Calculations on tetragonal dimolybdenum nitride ((110) plane strained biaxially by +1%) with PET-OMat-S (machine-learned potential) yield an energy relative to the unstrained cell of 3.136 meV/atom and a mean in-plane stress, positive in tension of 4.159 GPa.